DFT results

| crystal | system | method | remark | result |
|---|---|---|---|---|
| CH$_3$CH$_2$C(O)CHCHC on Rh(211) | - | optB88-vdW//rev-vdW-DF2 | the same calculation in rev-vdW-DF2 missed its lab check | formation energy (against CH4(g), H2O(g) and H2(g)) 4.56 eV |
| the gas-phase dissociative ionization e⁻ + RhH(PF3)4 → Rh(PF3)4⁺ + H + 2 e⁻ | - | ωB97M-V//ωB97X-D3(BJ) | not checked against measurements | thermochemical threshold energy at 0 K 10.07 eV |
| P21/c ZrO$_2$ with 3.12% of the cations replaced by Sc and 3.12% by Ta | 0 GPa, Zr$_{30}$ScTaO$_{64}$ quasirandom supercell, single configuration | r2SCAN+rVV10 | - | density 5.928 g/cm³; effective polar phonon frequency 348 cm-1 |
| 3C-SiC (F-43m) with N on 1.56% of the Si sites (7.6×10²⁰ cm⁻³) | periodic array of neutral dopants, at the undoped r2SCAN lattice, site symmetry 3m, no spin-orbit coupling | r2SCAN | not checked against measurements | computed mean energy of the minority-spin impurity band in the gap (above the valence band edge) 0.38 eV; computed bottom of the minority-spin impurity band in the gap (above the valence band edge) 0.18 eV; computed top of the minority-spin impurity band in the gap (above the valence band edge) 0.54 eV; filling of the minority-spin impurity band in the gap 100 %; share on N of the minority-spin impurity band in the gap 22 %; share on N's neighbors of the minority-spin impurity band in the gap 24 % |
| gas-phase reaction As(iPr)3 → As(iPr)2 + iPr | - | CCSD(T)//PBE0-D3(BJ) | - | bond dissociation enthalpy at 298 K 247.7 kJ/mol |
| Si(100)-(2×1), with one H on each dimer atom | C atom (in C10H14IrO4; bonded to O and 2 C; one of 4 alike) of the adsorbed product of the step Si-H* + Ir(acac)3 → Si-Ir(acac)2* + Hacac, coverage 0.85 per nm² | r2SCAN ΔSCF on r2SCAN+rVV10 geometries | not checked against measurements; the product may have lower forms; less sure, as electrons probably drifted into a level that the hole pulls down | core-level C 1s binding-energy shift (relative to C bonded to O and 2 C in gaseous Ir(acac)3) -0.19 eV; final-state (screening) part of the C 1s shift (relative to C bonded to O and 2 C in gaseous Ir(acac)3) -1.30 eV |
| a-SiO$_2$ with 4.1 surface OH sites per nm² | band of the Si-O stretch of O bonded to Hf and Si (mixed with the antisymmetric Hf-O stretch of O bonded to Hf and Si; Si-O stretch of OH bonded to Si; the lower in wavenumber of 2 such; one mode per cell) at the reacting site after the step O-H* + O-HfCl3* → (O)2HfCl2* + HCl (earlier: HfCl4 binds at O-H and loses Cl as HCl), cell area 1.5 nm² | PBEsol | such values missed their lab check in r2SCAN+rVV10; one small patch, and a learned potential made the glass; the product may have lower forms | harmonic wavenumber 966 cm-1 |
| Mo(110), with half a layer of O in threefold hollows (2×1) | surface Mo atom (bonded to 2 O and 10 Mo, and to O of the adsorbate; 1.1 Å below the adsorbate-free surface's top heavy atom) beside intact adsorbed butanal, coverage 0.89 per nm² | r2SCAN+rVV10 | - | shortest bond length Mo-O 2.05 Å; longest bond length Mo-O 2.08 Å; shortest bond length Mo-Mo 2.59 Å; longest bond length Mo-Mo 3.20 Å; bond length Mo-O (to the adsorbate) 2.21 Å |
| ligand exchange between [Ge(HO$_2$)(OH)$_5$]²⁻ and H$_2$O$_2$ in water (yielding [Ge(HO$_2$)$_2$(OH)$_4$]²⁻ + H$_2$O) | ligand, in any protonation state: peroxide | r2SCAN-D4/SMD//B3LYP-D4 with no outer waters | not checked against measurements, and ωB97M-V/SMD's mean absolute error on binding constants is 8.1 log units | log10 of the equilibrium constant at 25 °C 4.4 |
| reaction Ru(C2H5)Cp(CO)2* → Ru(C2H5)Cp(CO)* + CO* on Ru(0001) | - | optB88-vdW//rev-vdW-DF2 | this method puts whole depositions too far uphill | reaction energy (each species adsorbed separately) -0.60 eV |
| hydroxylated m-ZrO$_2$($\bar{1}$11) slab carrying 4.5 bridging OH per nm² | inhibitor layer of butanethiol (bound by BuSH + OH* → C4H9S* + H2O), lateral cell area 1.33 nm², 0.8 molecules per square nanometre | r2SCAN+rVV10 | - | mean length of the S-Zr bonds to the surface 2.75 Å; mean Bader charge of a molecule's largest adsorbed fragment -0.62 e; change in the cell's dipole moment from the uninhibited surface (positive if its positive end points outward) -0.03 e Å |
| gas-phase reaction cyclo[C(CH3)(SiI3)CHCHCHCH] → MeCp + SiI3 | - | ωB97M(2)//PBE0-D3(BJ) | not checked against measurements | reaction enthalpy at 298 K 279.1 kJ/mol |